{"compound": "rock-salt SeTb", "space_group": "No. 225", "method": "r²SCAN", "real part ε_1 of the complex permittivity for 633 nm light": -5.9, "imaginary part of the dielectric function at 633 nm": 1.9}
{"compound": "magnesium aluminum chromium sulfide MgAlCrS4", "space_group": "No. 74", "method": "r²SCAN", "largest spin magnetic moment in an atom-centered sphere [Bohr magnetons]": 2.78, "energy by which the best altermagnetic configuration is favored over the best non-altermagnetic one [meV per magnetic atom]": -30}
{"compound": "ordered MgIn1.75Al0.25", "space_group": "No. 164", "method": "r²SCAN", "width of the hyperbolic frequency range [eV]": 0.00, "mean interband ε″ (800–2500 nm)": 74}
{"compound": "intermetallic NbRhCuIn", "space_group": "No. 216", "method": "r²SCAN", "Nb 4d PDOS per atom integrated over occupied states": 4.3, "VBM-referenced center of mass of the occupied Nb 4d partial DOS [eV]": -2.39, "Rh 4d PDOS per atom integrated over occupied states": 8.3, "VBM-referenced center of mass of the occupied Rh 4d partial DOS [eV]": -2.79, "Cu 3d PDOS per atom integrated over occupied states": 9.7, "VBM-referenced center of mass of the occupied Cu 3d partial DOS [eV]": -3.05}
{"compound": "Cl2Cs2I4Pu", "space_group": "No. 12", "method": "r²SCAN+U", "Cs 5p PDOS per atom integrated over occupied states": 6.0, "VBM-referenced center of mass of the occupied Cs 5p partial DOS [eV]": -7.25, "Pu 6d PDOS per atom integrated over occupied states": 2.4, "Pu 5f PDOS per atom integrated over occupied states": 5.0, "VBM-referenced center of mass of the occupied Pu 5f partial DOS [eV]": -2.00, "I 5p PDOS per atom integrated over occupied states": 5.3}
{"compound": "MnFePt2", "space_group": "P4/mmm", "method": "r²SCAN", "magnitude of the spin contribution to the manganese magnetic moment in the presence of SOC [Bohr magnetons]": 3.97, "magnitude of the spin contribution to the iron magnetic moment in the presence of SOC [Bohr magnetons]": 3.33, "magnitude of the spin contribution to the platinum magnetic moment in the presence of SOC [Bohr magnetons]": 0.23, "net spin magnetic moment including spin–orbit interaction [μB per formula unit]": 3.67}
{"compound": "rubidium silver gold chloride Rb2AgAuCl6", "space_group": "No. 139", "method": "r²SCAN+rVV10", "volume per atom [Å^3/atom]": 27.4}
{"compound": "lanthanum rhodium oxide La4RhO7", "space_group": "No. 12", "method": "HSE06", "theoretical band gap [eV]": 0.74}
{"compound": "hafnium titanium tantalum nitride HfTi4Ta3N8", "space_group": "No. 166", "method": "r²SCAN", "N 2p PDOS per atom integrated over occupied states": 4.2, "occupied N 2p band centre relative to E_F [eV]": -6.16}
{"compound": "intermetallic Rh3PdSn2", "space_group": "No. 26", "method": "r²SCAN", "V_zz(Pd) [×10²¹ V/m²]": -4.60, "asymmetry parameter η of the Pd EFG tensor": 0.14, "modulus of the palladium nuclear quadrupole coupling e²Qq/h [MHz]": 73.4, "max. NQR freq. (Pd) [MHz]": 21.9}
{"compound": "Sr2NiPd3As4", "space_group": "P-4m2", "method": "r²SCAN", "average partial charge on strontium by Bader partitioning [e]": 1.43, "average partial charge on nickel by Bader partitioning [e]": 0.02, "average partial charge on palladium by Bader partitioning [e]": -0.42, "average partial charge on arsenic by Bader partitioning [e]": -0.40}
{"compound": "BiCu3Mn4O12", "space_group": "Im-3", "method": "r²SCAN+U", "net magnetic moment μ [μ_B/atom]": 0.50}